* Pb7SeCl12 (R-3): hybrid DFT (HSE06) calculated E_gap 3.36 eV